Computed values

compound & case & method & remark & ⁶⁷Zn quadrupolar coupling constant C_Q [MHz] & η_Q \\
\hline
low-density amorphous structure of InGaZnO4 at 5.24 grams per cubic centimetre & Zn atom (bonded to 5 O; 2.54 Å from the defect) at an O vacancy (charge +2; the missing O was bonded to 2 In and 2 Zn; nearest metals In at 2.4 Å, Zn at 2.4 Å, Zn at 2.5 Å, In at 2.7 Å and Ga at 3.4 Å) & DFT (r2SCAN) & such values missed their lab check; a learned potential made the glass & 20.4 & 0.22 \\